First-principles data

At the PET-OMAD-S (machine-learned potential) level, In2Se (space group P-3m1) shows a wavenumber of the lowest-lying optical phonon at the Brillouin zone centre (negative if imaginary) of 82.07 1/cm.
According to HSE06, cubic NbNi5 (space group F-43m, no. 216) (at 4 GPa) has a wavenumber of the lowest-lying optical phonon at the Brillouin zone centre (negative if imaginary) of 114.2 1/cm.
At the r2SCAN level, tetragonal ZnSnSb2 (space group I-42d, no. 122) (+1.5% biaxial strain in the (110) plane) shows a wavenumber of the lowest-lying optical phonon at the Brillouin zone centre (negative if imaginary) of 51.23 1/cm.
At the r2SCAN level, trigonal CaCoPtO6 (space group P312, no. 149) shows a wavenumber of the lowest-lying optical phonon at the Brillouin zone centre (negative if imaginary) of 154.0 1/cm.
According to PBEsol, cubic BNbO4 (space group F-43m, no. 216) (+2% biaxial strain in the (001) plane, other dimensions held) has a wavenumber of the lowest-lying optical phonon at the Brillouin zone centre (negative if imaginary) of 123.8 1/cm, a mean clamped-ion dielectric constant of 2.844, a directionally averaged long-wavelength refractive index of 1.686 and a linear birefringence (e-ray index minus o-ray index) of -0.014.
At the PBEsol level, orthorhombic SnGe3 (space group Cmcm, no. 63) (remark: metallic, and in good metals electrons carry most of the heat; the lattice part leaves out scattering by electrons, so may be too high) shows a wavenumber of the lowest-lying optical phonon at the Brillouin zone centre (negative if imaginary) of 43.94 1/cm, an average lattice thermal conductivity at room temperature of 22.52 W/(m·K) and an isotropic average of the lattice thermal conductivity tensor at room temperature in the absence of isotopic disorder of 24.19 W/(m·K).
According to r²SCAN+D3(BJ), trigonal HfMoS3Te (space group P3m1, no. 156) has a wavenumber of the lowest-lying optical phonon at the Brillouin zone centre (negative if imaginary) of 22.56 1/cm.
At the LDA level, H5NCl2 (space group Imm2) shows a wavenumber of the lowest-lying optical phonon at the Brillouin zone centre (negative if imaginary) of 87.34 1/cm.
According to HSE06, antifluorite Mg2Si (+1.5% biaxial strain in the (110) plane) has a wavenumber of the lowest-lying optical phonon at the Brillouin zone centre (negative if imaginary) of 249.7 1/cm.
At the PBEsol level, cubic Sc2Zr2O7 (space group Fd-3m, no. 227) shows a wavenumber of the lowest-lying optical phonon at the Brillouin zone centre (negative if imaginary) of -141.0 1/cm.
At the MACE-MPA-0 (machine-learned potential) level, orthorhombic Ta2HfAl9 (space group Fmmm, no. 69) shows a wavenumber of the lowest-lying optical phonon at the Brillouin zone centre (negative if imaginary) of 83.63 1/cm.
According to r²SCAN+D3(BJ), hexagonal RbScTe2 (space group P63/mmc, no. 194) has a wavenumber of the lowest-lying optical phonon at the Brillouin zone centre (negative if imaginary) of 33.71 1/cm, a mean clamped-ion dielectric constant of 6.997 and a directionally averaged long-wavelength refractive index of 2.645.
According to PET-OMat-S+D3(BJ) (machine-learned potential), monoclinic ScO2 (space group C2/m, no. 12) (+3% uniaxial strain along [100]) has a wavenumber of the lowest-lying optical phonon at the Brillouin zone centre (negative if imaginary) of 195.2 1/cm.
At the r2SCAN level, monoclinic NaF2 (space group C2/m, no. 12) shows a wavenumber of the lowest-lying optical phonon at the Brillouin zone centre (negative if imaginary) of 119.2 1/cm, a mean clamped-ion dielectric constant of 3.697 and a directionally averaged long-wavelength refractive index of 1.923.
According to PET-OMAD-S (machine-learned potential), La10PN (space group P2/m) has a wavenumber of the lowest-lying optical phonon at the Brillouin zone centre (negative if imaginary) of -49.36 1/cm.
At the LDA+U level, AgCuGa2O4 (space group P-6m2) shows a wavenumber of the lowest-lying optical phonon at the Brillouin zone centre (negative if imaginary) of 43.21 1/cm.